Simulation summary

Sc10Sn3Sb3 in P-62m, neutral Sn vacancy, 32-atom cell, from the pure elements by HSE06 (remark: doubtful: it includes the strain energy of another functional's geometry) -> defect formation energy 3.66 eV
Sc4Ir3 in R-3m by PBEsol -> heat of formation -0.88 eV per atom
Ti3WIr2 in P4/mmm by PET-OMat-S (machine-learned potential) -> cell volume per atom 15.4 Å³/atom
HfZr2SnSe8 in P-3m1, substitutional vanadium impurity at the Hf site, substitution level 1/4 by r2SCAN (remark: doubtful: it includes the strain energy of another functional's geometry) -> substitution energy 2.72 eV
BeCdSSe in P3m1, neutral Be vacancy, 36-atom cell, from the pure elements by PBEsol -> defect formation energy 1.85 eV
MgCu2(10-10) in P6_3/mmc, 12.8 Å thin film by MS-PBEl -> average DOS within approximately ±0.2 eV of the Fermi level 0.370 states/eV per atom
MgCdZn2O4(100) in I-4m2, 4.4 Å thin film by r2SCAN -> CBM depth below vacuum 3.57 eV
germanium(IV) nitride, (0001) film, film thickness ~8 Å by BLYP -> CBM depth below vacuum 5.02 eV